DFT results

L10 CuAu (P4/mmm), (110) slab, 8.1 Å thick layer by LDA (remark: doubtful: it includes the strain energy of another functional's geometry) → specific surface energy 1.63 J/m^2
ordered Hf0.5Ti0.5N (P4/mmm), (110) slab, 8.8 Å thick layer by RPBE (remark: doubtful: it includes the strain energy of another functional's geometry) → specific surface energy 1.08 J/m^2
ordered Sc0.6Ga0.4N (C2/m), (001) slab, 19.7 Å thick layer by PBEsol → specific surface energy 1.91 J/m^2
B1 hafnium(III) nitride, (001) slab, 9.1 Å thick layer by PBE → specific surface energy 1.55 J/m^2
NaCl-type calcium monoselenide, (001) slab, 5.9 Å thick layer by SevenNet-0 (machine-learned potential) → specific surface energy 0.32 J/m^2
CoSc2 (I4/mcm), (101) slab, 8.4 Å thick layer by PBE → specific surface energy 1.32 J/m^2
BiNaSe2 (R3m), (11-20) slab, 4.9 Å thick layer by PET-OMat-S (machine-learned potential) → specific surface energy 0.16 J/m^2
ordered W0.8Mo0.2 (R-3m), (0001) slab, 18.2 Å thick layer by PBEsol → specific surface energy 3.84 J/m^2
B3 aluminum monophosphide, (110) slab, 3.9 Å thick layer by LDA (remark: doubtful: it includes the strain energy of another functional's geometry) → specific surface energy 0.93 J/m^2
Ge3C (P3m1), (11-20) slab, 7.2 Å thick layer by PBE → specific surface energy 0.37 J/m^2
Mg4PdZn (C2/m), (100) surface, 20.1 Å film by PBE → specific surface energy 0.74 J/m^2
ilmenite cobalt titanium trioxide, (0001) slab, 9.2 Å thick layer by SevenNet-0 (machine-learned potential) → specific surface energy 0.61 J/m^2
Al5PAs4 (R3m), (11-20) surface, 8.0 Å film by PBE → specific surface energy 0.72 J/m^2
AlAg (R-3m), (11-20) slab, 5.9 Å thick layer by PET-MAD-S 1.6 (machine-learned potential) → specific surface energy 1.03 J/m^2
zinc-blende hafnium(IV) carbide (F-43m), (110) slab, 3.6 Å thick layer by revTPSS (remark: doubtful: it includes the strain energy of another functional's geometry) → specific surface energy 2.04 J/m^2 [measured: HfC (phase not stated): mean surface energy = 1.825 J/m² (1773 K, multiphase equilibrium)]
SnInAu (R-3m), (0001) slab, 7.6 Å thick layer by SevenNet-l3i5 (machine-learned potential) → specific surface energy 0.26 J/m^2
FeTi2S2Se2 (C2/m), (001) surface, 10.5 Å film by PBE (remark: doubtful: it includes the strain energy of another functional's geometry) → specific surface energy 1.14 J/m^2
SnRb2O2 (P212121), (100) slab, 11.8 Å thick layer by PBE → specific surface energy 0.09 J/m^2
hexagonal SnNi3, (0001) slab, 8.4 Å thick layer by PET-OMat-S (machine-learned potential) → specific surface energy 1.40 J/m^2
Cu2Pt (I4/mmm), (100) slab, 4.1 Å thick layer by rev-vdW-DF2 (remark: doubtful: it includes the strain energy of another functional's geometry) → specific surface energy 2.08 J/m^2
NiCo3Si4 (P21), (100) slab, 8.9 Å thick layer by MACE-MPA-0 (machine-learned potential) → specific surface energy 2.23 J/m^2
bcc elemental iron (Im-3m), (110) slab, 10.0 Å thick layer by optB88-vdW (remark: doubtful: it includes the strain energy of another functional's geometry) → specific surface energy 2.83 J/m^2 [measured: Fe (Im-3m): mean surface energy = 1.95 J/m² (in ultra high vacuum or helium)]
NaLaO2 (I41/amd), (001) surface, 8.5 Å film by MACE-MPA-0 (machine-learned potential) → specific surface energy 0.53 J/m^2
lanthanum copper oxyselenide (P4/nmm), (100) slab, 8.0 Å thick layer by r2SCAN → specific surface energy 0.80 J/m^2